1. α-cristobalite SiO2(101) with 4.9 single silanols per nm², Hf atom (in C9H23HfN3; bonded to 3 N, and to 2 O of the surface) of the adsorbed product of the step O-Hf(NEtMe)3* + H → O-Hf(NEtMe)2(NMeCHMe)* + H2 (earlier: Hf(NEtMe)4 binds at O-H and loses NEtMe as HNEtMe), coverage 0.61 per nm²: r2SCAN ΔSCF on r2SCAN+rVV10 geometries (remark: not checked against measurements; the product may have lower forms; less sure for a transition metal in a compound) Hf 4f7/2 BE shift (ref. Hf bound to 4 N in gaseous TEMAH) 0.48 eV, initial-state part of the Hf 4f7/2 shift (relative to Hf bonded to 4 N in gaseous Hf(NEtMe)4) 1.20 eV, final-state (screening) part of the Hf 4f7/2 shift (relative to Hf bonded to 4 N in gaseous Hf(NEtMe)4) -0.72 eV
2. Ru(acac)2(CO)2 adsorbed on Ru(0001) precovered with 1.3 acac per nm², 1.59 nm² cell, acac: acetylacetonate: rev-vdW-DF2 net Bader charge of the adsorbate -1.43 e, adsorption-induced work function change -0.66 eV, highest harmonic wavenumber of the adsorbate 3116 cm⁻¹
3. bare Si(100), with buckled dimers (p(2×2)), surface Si atom (bonded to 3 Si, and to O of the adsorbate; 0.4 Å below the adsorbate-free surface's top heavy atom) beside intact adsorbed Si(OEt)4, coverage 0.85 per nm²: PBEsol ΔSCF on r2SCAN+rVV10 geometries (remark: its lab check passed, but had no case like this; at best metastable, as a reacted form is lower) Si 2p3/2 core-electron binding energy (CEBE) from the adsorbate-free substrate's vacuum level on a scale anchored to one measured line 105.30 eV, ΔBE(Si 2p3/2) vs. the substrate peak 0.96 eV
4. the gas-phase reaction Ga(iPr)3 + HF → Ga(iPr)2F + C3H8: ωB97M-V//PBE0-D3(BJ) (remark: not checked against measurements; the barrier from the reactants' complex may be much higher) enthalpy of activation, ΔH‡, at T = 298 K for a single step, with separated reactants as the zero of enthalpy 8.9 kJ/mol, one-step free-energy barrier at T = 298 K and p = 1 bar, measured from the isolated reactants 51 kJ/mol, one-step free-energy barrier at T = 500 K and p = 1 bar, measured from the isolated reactants 79 kJ/mol, one-step free-energy barrier at T = 700 K and p = 1 bar, measured from the isolated reactants 108 kJ/mol
5. amorphous In-Ga-Zn oxide (In:Ga:Zn = 4:2:3), O atom (bonded to 2 In, 1 Ga and 1 Zn; 3.24 Å from the defect) at an O vacancy holding one H (charge +1; as H on metal; the missing O was bonded to 1 In, 1 Ga and 2 Zn; nearest metals Zn at 1.9 Å, Zn at 2.0 Å, Ga at 2.9 Å, Ga at 3.0 Å and In at 3.7 Å): r²SCAN (remark: not checked against measurements; a learned potential made the glass; includes a lasting rearrangement of the glass; without the cell's charged background, about 0.2 eV higher per unit of positive charge; with the core hole its sign may differ) initial-state O 1s core-level binding energy shift relative to the O average in the defect-free film 0.50 eV, initial-state oxygen 1s core-electron binding energy minus that of the same atom without the defect -0.15 eV
6. RhIn3 (P42/mnm, #136), r2SCAN structure: PBEsol + Boltzmann transport with a constant mean free path (remark: the same calculation in r2SCAN missed its lab check; a component's sign depends on the scattering that is assumed) ordinary R_H (B ∥ a, B → 0, 295 K) 4.99 ×10⁻¹⁰ m³/C, 295 K low-field ordinary Hall coefficient (B along c, electrons negative, holes positive) -20.1 ×10⁻¹⁰ m³/C, ordinary ⟨R_H⟩ (295 K, B → 0, orientation average) -3.37 ×10⁻¹⁰ m³/C
7. V_O defect in the interface region of a-SiO2 on a-InGaZnO4, 6.3 Å into the amorphous InGaZnO4 from interface 2: HSE (remark: one site in one model; one charge is only metastable; the glass itself may hold the carrier; an unsure charge correction; a lower structure may be missing; this method missed its lab check) ε(+2/0) − E_VBM, a-InGaZnO4 3.09 eV
8. H-precovered Si(001)-(2×1), reaction site excepted, with one As atom as the nearest non-bonded top-layer neighbour of like type, reaction Cl* + H* → HCl(g) (recombinative desorption) at neighbouring atoms of two dimers in one row (Si-Cl and Si-H), no H on As, 2.36 nm² cell: HSE06-D3(BJ)//r2SCAN+rVV10 (remark: not checked against measurements) reaction energy with products at infinite separation 3.14 eV, ΔE_rxn (adsorbed products, before desorption) 2.89 eV, energy cost of desorbing the gaseous product from the surface 0.25 eV
9. one Sn atom on free-standing pristine monolayer GaSe: RPBE on r2SCAN+rVV10 geometries (remark: not checked against measurements; may not be converged; assumes that the spin changes freely) trans-sheet penetration energy barrier measured from the as-landed position 1.82 eV
10. W in place of one Al atom 5.3 Å below the Al-terminated Al3Ta(110) surface: rev-vdW-DF2 (remark: this method missed its lab check on pure metals) W_Al defect formation energy with chemical potentials from solid W and solid Al 1.84 eV
11. α-ThSi2-type lanthanum digermanide, r2SCAN structure: LAK ρ₀λ product along a (constant mean free path approximation) 19.9 ×10⁻¹⁶ Ω m², (ρ₀λ)_c, constant mean free path 15.0 ×10⁻¹⁶ Ω m², ρ·λ (constant-MFP model, with ρ taken as 3/Tr σ) 18.0 ×10⁻¹⁶ Ω m²
12. gas-phase reaction Sn(EtCp)2 → Sn(EtCp) + EtCp: r2SCAN-D4//PBE0-D3(BJ) (remark: not checked against measurements) bond dissociation enthalpy, ΔH_298 245.4 kJ/mol
13. vapor-phase conversion of SiCl4 and CH3 into SiCl3 and CH3Cl by an abstraction mechanism: ωB97M-V//ωB97X-D3(BJ) (remark: this method missed its lab check on activation energies) ΔH‡ (298 K, doublet path, vs. separated reactants) 132.8 kJ/mol
14. the gas-phase dissociative ionization e⁻ + B(GeH3)Cl2 → BCl2 + GeH3⁺ + 2 e⁻: PBE0-D3(BJ)//ωB97X-D3(BJ) (remark: not checked against measurements) thermochemical threshold E_th(0 K) 11.38 eV
15. wet-chemical oxidation of the germanium–silicon bond in GeH3–SiH3 (SiGe cluster model) by aqueous peracetic acid, 3 further explicit waters, etchant at 1 mol/L, one-step oxidation: PBE0-D3(BJ)/SMD//B3LYP-D4 (remark: this method missed its lab check; ωB97M-V's barriers for Ge and SiGe are far above those from measured etch rates) Gibbs free energy of activation ΔG‡ at 25 °C for the greatest climb from the reactants or any previously reached minimum 100.3 kJ/mol, log10 of the pseudo-first-order Eyring rate constant per bond in s⁻¹ at 25 °C and 1 mol/L etchant -4.8
16. a-InGaZnO4 (low density, 5.24 g/cc), O atom (bonded to 3 Ga; 3.65 Å from the defect) at interstitial H (charge +1; as a hydroxyl; nearest metals Zn at 2.4 Å, In at 2.6 Å, In at 2.9 Å, In at 3.1 Å and Ga at 3.2 Å): HSE06 on r2SCAN geometries (remark: such values missed their lab check; a learned potential made the glass) ¹⁷O NMR quadrupolar coupling parameter C_Q 6.54 MHz
17. splitting of the silicon model compound Si(SiH3)2(OH)-SiH3 at the Si-Si bond by the F⁻ anion in water, 4 further explicit waters, etchant at 1 mol/L, associative path: ωB97M-V/SMD//B3LYP-D4 (remark: this method missed its lab check) ΔE_elec of the reactant complex vs. separated reactants -46.8 kJ/mol, electronic energy ΔE of the first TS (formation of the silicon-fluorine bond) with the isolated reactants as zero -22.3 kJ/mol, electronic energy of the adduct intermediate relative to the separated reactants -28.4 kJ/mol, electronic energy of the second transition state relative to the separated reactants (Si-Si breaks and H transfer) 13.9 kJ/mol, product complex (PC) electronic energy relative to infinitely separated reactants -113.1 kJ/mol
18. wet-chemical oxidation of the silicon–germanium bond in Si(SiH3)2(OH)–GeH3 (SiGe cluster model) by aqueous peracetic acid, 3 further explicit waters, etchant at 1 mol/L, multistep oxidation: r2SCAN-D4/SMD//B3LYP-D4 (remark: this method missed its lab check; ωB97M-V's barriers for Ge and SiGe are far above those from measured etch rates) Gibbs free energy of activation ΔG‡ at 25 °C for the greatest climb from the reactants or any previously reached minimum 67.0 kJ/mol, log10 of the pseudo-first-order Eyring rate constant per bond in s⁻¹ at 25 °C and 1 mol/L etchant 1.1
19. e + PHCl2 → Cl + PHCl+ + 2e (dissociative ionization, gas phase): ωB97M-V//ωB97X-D3(BJ) (remark: not checked against measurements) thermochemical threshold E_th(0 K) 12.34 eV
20. a-In–Ga–Zn–O with cation ratio In:Ga:Zn = 1:1:4, Zn atom (neighbours O at 1.96, 2.00 and 2.07 Å; nearest metal Zn at 2.71 Å; 1.64 Å from the defect) with the most spin in its sphere at an O vacancy (charge +1; the missing O was bonded to 1 In and 2 Zn; nearest metals Zn at 1.6 Å, Zn at 1.7 Å, Zn at 2.7 Å, In at 3.0 Å and In at 3.1 Å): HSE06 on r2SCAN geometries (remark: not checked against measurements; a learned potential made the glass; it may ionize in a larger cell; the isotropic part lacks core polarization; this form is never the stable one in HSE06) isotropic ⁶⁷Zn hyperfine coupling constant 363 MHz, ⁶⁷Zn hyperfine coupling A_xx (smallest-magnitude principal value) 351 MHz, ⁶⁷Zn HFC tensor principal value of intermediate magnitude 353 MHz, principal ⁶⁷Zn HFCC (largest in magnitude) 384 MHz
21. isolated neutral S–Sb atom pair, lowest electronic state found, relative to the separate atoms: scalar-relativistic PBE0 (remark: not checked against measurements) two-body interaction energy at 0.25 Å separation 8594.3 eV, two-body interaction energy at 0.3 Å separation 5740.3 eV, two-body interaction energy at 0.35 Å separation 3937.8 eV, two-body interaction energy at 0.4 Å separation 2763.4 eV, two-body interaction energy at 0.45 Å separation 2001.3 eV, two-body interaction energy at 0.5 Å separation 1492.3 eV
22. COOH* → CO* + OH* on Ni/Si-terminated NiSi(111): rev-vdW-DF2 d_TS(C-O), breaking bond 1.50 Å, abs(ν_imag) at the TS, rigid slab 75 cm⁻¹, total net Bader charge of the adsorbed species in the TS geometry -0.84 e, ZPE difference between transition state and initial state -0.07 eV
23. first intermediate in the aqueous cleavage of the Si-Si bond of SiF3-Si(SiH3)3 (a cluster model of silicon) by water, 3 further explicit waters, in pure water, associative path; at this point: adduct: B3LYP-D4/C-PCM length of the Si–Si bond to the leaving group 2.348 Å, internuclear separation R(Si–O) of the new bond 1.694 Å, angle of the new bond relative to the bond to the leaving group 123 degrees
24. a Si dangling bond (backed by three Si) near the interface of Si2N2O on Si(001), 1.0 Å into the Si from interface 2, total charge +1, reaction: Si-H + H in a bond of the channel → bare Si + H2: HSE (remark: one path at one site in one model; the H2 is bound to the site; this method missed its lab check) energy at the top of the reaction barrier, taking an isolated uncharged dangling bond plus free H2 plus a hole at the silicon valence-band top as zero 0.48 eV, FS energy vs. bare neutral DB, H2(g) and a hole at the Si VB edge 0.18 eV
25. hafnon (hafnium silicate), substitutional B on the O site: r²SCAN (remark: the spin is unsure) N_unpaired (q = +5) 0.0, N_unpaired (q = +3) 0.0, N_unpaired (q = +2) 1, N_unpaired (q = +1) 0.0, N_unpaired (q = 0) 1, N_unpaired (q = -1) 2
26. Lu7Te (Cmcm), r2SCAN structure, axes a < b < c: LAK (remark: a lower, magnetic state may exist) ballistic-limit conductance per cross-sectional area, current crossing the (001) plane 0.157 ×10¹⁵ S/m², ballistic-limit conductance per cross-sectional area, current crossing the (100) plane 0.469 ×10¹⁵ S/m², ballistic-limit conductance per cross-sectional area, current crossing the (010) plane 0.142 ×10¹⁵ S/m², ballistic-limit conductance per cross-sectional area, current crossing the (110) plane 0.451 ×10¹⁵ S/m², ballistic-limit conductance per cross-sectional area, current crossing the (101) plane 0.461 ×10¹⁵ S/m², ballistic-limit conductance per cross-sectional area, current crossing the (011) plane 0.153 ×10¹⁵ S/m²
27. third intermediate in the aqueous cleavage of the Si-O bond of Si(NH2)2(OH)-OSiH3 (a cluster model of silicon oxynitride) by acid hydrolysis with H3O⁺, 3 further explicit waters, etchant at 1 mol/L, associative path; at this point: adduct: ωB97M-V/SMD//B3LYP-D4 Wiberg bond order (WBO) of the silicon–oxygen bond to the leaving group 0.68, net atomic charge of the silicon centre from intrinsic atomic orbitals 1.86 e, IAO charge on the leaving O -1.03 e
28. a-In–Ga–Zn–O with cation ratio In:Ga:Zn = 1:4:1, O atom (bonded to 1 In and 2 Ga; 2.88 Å from the defect) at an O vacancy holding two H (charge 0; as two H on metals; the missing O was bonded to 1 In and 2 Ga; nearest metals Ga at 2.1 Å, Ga at 2.4 Å, In at 2.5 Å, Ga at 2.9 Å and Ga at 3.3 Å): r²SCAN (remark: such values missed their lab check; a learned potential made the glass) ¹⁷O NMR quadrupolar coupling parameter C_Q 4.16 MHz, EFG asymmetry parameter η 0.36
29. bare Mo(110) slab, reaction Hf(NMe2)4 → C8H23HfN4* + H* (by C-H scission; Hf(NMe2)4 = tetrakis(dimethylamido)hafnium) at a full inhibitor layer of butanal (bound by butanal → C4H7O* + ½ H2; 5.9 per nm²), less one molecule per cell,, 1.54 nm² cell: r2SCAN+rVV10 transition-state C–H distance (reacting atoms) 1.84 Å, transition-state H–Mo distance (reacting atoms) 2.05 Å, transition-state C–Mo distance (reacting atoms) 3.76 Å
30. gas-phase reaction Cu(hfac)(NMe3) → Cu(hfac) + NMe3, hfac: hexafluoroacetylacetonato: a collision-limit estimate on r2SCAN-D4//PBE0-D3(BJ) (remark: not checked against measurements) upper bound on log10(k∞/s⁻¹) at 200 °C 0.8, upper bound on log10(k∞/s⁻¹) at 300 °C 4.0, upper bound on log10(k∞/s⁻¹) at 400 °C 6.1
31. bond-breaking step that turns adsorbed CH2OH into adsorbed HCHO plus hydrogen adatom on N/Ti-terminated TiN(100): harmonic transition-state theory on rev-vdW-DF2 (remark: this method missed its lab check on barriers) log10 k_f(200 °C) in s⁻¹ 6.8, log10 k_f(300 °C) in s⁻¹ 7.7, log10 k_f(400 °C) in s⁻¹ 8.4, log10 of the backward rate constant in site⁻¹ s⁻¹ at 300 °C and unit coverages 7.5
32. gaseous Ti(OMe)4(OH2)⁺, doublet, cation of: aquatetramethoxotitanium: ωB97X-D3(BJ) minimum Ti–O distance between central atom and ligand 1.762 Å, largest Ti–O separation between centre and ligand 2.159 Å, narrowest O–Ti–O angle 85 degrees, largest oxygen–titanium–oxygen bond angle 175 degrees